Formula & Space group & System & Theory & Remark & Result \\
\hline
MnFeP$_{2}$Se$_{6}$ & - & 2D sheet & r2SCAN meta-GGA & - & DOS within ~0.2 eV of E$_{F}$ 0.477 states/eV per atom; DOS spin polarization near E$_{F}$ -47.40 %; largest single-site spin moment (m$_{max}$) 4.280 μ_B \\
TiSnPTe$_{2}$ & - & 2D sheet & rev-vdW-DF2 & - & DOS within ~0.2 eV of E$_{F}$ 0.479 states/eV per atom \\
ordered Zr$_{0.25}$Ti$_{0.75}$Si & Pm & -0.5% biaxial strain in the (001) plane & DFT-LDA & - & DOS within ~0.2 eV of E$_{F}$ 0.299 states/eV per atom; strain-induced change in total energy 0.921 meV/atom; mean in-plane stress σ$_{∥}$ (positive = tensile) -1.517 GPa \\
W2RuAl5 & P4/mmm & - & revPBE & - & DOS within ~0.2 eV of E$_{F}$ 0.555 states/eV per atom \\
NbWS$_{4}$ & P$\bar{6}$m2 & +1.5% biaxial strain in the (0001) plane & r²SCAN+rVV10 & - & DOS within ~0.2 eV of E$_{F}$ 0.426 states/eV per atom \\
WNbO$_{4}$ & P$\bar{6}$m2 & -3% biaxial strain in the (0001) plane & r²SCAN+D3(BJ) & - & DOS within ~0.2 eV of E$_{F}$ 0.423 states/eV per atom \\
Ni2Cu3 & I4/mmm & +3% uniaxial strain along [110], other dimensions held & DFT (PBE) & doubtful & DOS within ~0.2 eV of E$_{F}$ 0.852 states/eV per atom \\
Cr$_{2}$Te$_{3}$ & R$\bar{3}$ & +3.6% uniaxial strain along [0001] & DFT (PBEsol) & doubtful & DOS within ~0.2 eV of E$_{F}$ 0.303 states/eV per atom; DOS spin polarization near E$_{F}$ 41.25 % \\
CuIn$_{2}$SnO$_{6}$ & P$\bar{6}$m2 & at 5 GPa & DFT (PBEsol) & - & DOS within ~0.2 eV of E$_{F}$ 0.245 states/eV per atom; DOS spin polarization near E$_{F}$ 66.62 %; largest single-site spin moment (m$_{max}$) 0.537 μ_B \\
W$_{6}$PtAl & Pm$\bar{3}$ & +1.5% biaxial strain in the (001) plane & revPBE & - & DOS within ~0.2 eV of E$_{F}$ 0.452 states/eV per atom \\
TaNb$_{2}$B$_{2}$ & P4/mbm & - & vdW-DF-C09 & - & DOS within ~0.2 eV of E$_{F}$ 0.272 states/eV per atom \\
InGaNAs & R3m & - & DFT (PBE) & - & DOS within ~0.2 eV of E$_{F}$ 0.298 states/eV per atom \\
FeB-type TiSi & - & +0.75% uniaxial strain along [001] & AM05 & - & DOS within ~0.2 eV of E$_{F}$ 0.304 states/eV per atom; strain-induced change in total energy 0.787 meV/atom; uniaxial stress (tension positive) 2.171 GPa \\
VNbN$_{2}$ & P3m1 & at 6 GPa & DFT (PBE) & - & DOS within ~0.2 eV of E$_{F}$ 0.525 states/eV per atom; average band velocity magnitude at E$_{F}$ 2.702 10⁵ m/s \\
In2GaAlSb4 & P3m1 & - & LAK & doubtful: the cell isn't fully relaxed & DOS within ~0.2 eV of E$_{F}$ 0.009 states/eV per atom \\
Co$_{2}$Ir & I4/mmm & - & r2SCAN meta-GGA & not the ground state & DOS within ~0.2 eV of E$_{F}$ 0.951 states/eV per atom; average band velocity magnitude at E$_{F}$ 4.237 10⁵ m/s; DOS spin polarization near E$_{F}$ -46.72 %; largest single-site spin moment (m$_{max}$) 1.996 μ_B \\
δ-TiCu & P4/mmm & - & vdW-DF-cx & - & DOS within ~0.2 eV of E$_{F}$ 1.243 states/eV per atom; average band velocity magnitude at E$_{F}$ 3.810 10⁵ m/s \\
Zr$_{3}$C$_{2}$ & P6$_{3}$/mmc & - & SCAN & - & DOS within ~0.2 eV of E$_{F}$ 0.205 states/eV per atom \\
Hf2Ni & I4/mcm & - & r²SCAN+rVV10 & - & DOS within ~0.2 eV of E$_{F}$ 0.831 states/eV per atom \\
Li$_{2}$VSe$_{2}$ & Fmm2 & +2% biaxial strain in the (001) plane, other dimensions held & DFT (PBEsol) & - & DOS within ~0.2 eV of E$_{F}$ 0.538 states/eV per atom; DOS spin polarization near E$_{F}$ 96.57 %; largest single-site spin moment (m$_{max}$) 2.432 μ_B; mean in-plane stress σ$_{∥}$ (positive = tensile) 1.700 GPa \\
Co$_{3}$NiCu$_{3}$Zn & P$\bar{6}$m2 & - & RPBE & - & DOS within ~0.2 eV of E$_{F}$ 0.800 states/eV per atom; DOS spin polarization near E$_{F}$ -54.26 %; largest single-site spin moment (m$_{max}$) 1.536 μ_B \\
Ni3Au3Sn2 & Pmm2 & - & optB88-vdW & - & DOS within ~0.2 eV of E$_{F}$ 0.625 states/eV per atom \\
HfNi$_{2}$ & I4/mmm & - & TPSS & - & DOS within ~0.2 eV of E$_{F}$ 0.744 states/eV per atom; average band velocity magnitude at E$_{F}$ 3.432 10⁵ m/s \\
SbMnO$_{3}$ & P6$_{3}$/mmc & - & DFT (PBEsol) & - & DOS within ~0.2 eV of E$_{F}$ 0.147 states/eV per atom; DOS spin polarization near E$_{F}$ 73.03 %; largest single-site spin moment (m$_{max}$) 3.599 μ_B \\